Compound & Symmetry & System & Functional & Remark & Result \\
\hline
(010)-oriented MgRh$_{3}$In$_{2}$ surface & #65 & thickness t = 20.1 Å & r²SCAN & - & specific surface energy 1.62 J m⁻² \\
LiFeO3 & P1 & neutral O vacancy (site 6 of 6), 30-atom cell & HISS & not the ground state & computed energy gap between occupied and unoccupied states 2.209 eV; net spin magnetic moment per cell 18 μB; maximum spin magnetic moment on a single atom 3.265 μB \\
Al & P31m & Pb substituting for Al (site 1 of 4), 1 in 54 & PBEsol & doubtful & DOS within ~0.4 eV of E$_{F}$ 0.459 states/eV per atom \\
beta-PdCu & - & Ag$_{Pd}$ defect, sublattice concentration 1/16 & r²SCAN & - & cell parameter a 2.984 Å; doped-site bond distance d$_{avg}$, averaged over the 8 nearest neighbours 2.611 Å; atomic volume change ΔΩ/Ω$_{0}$ 0.432 % \\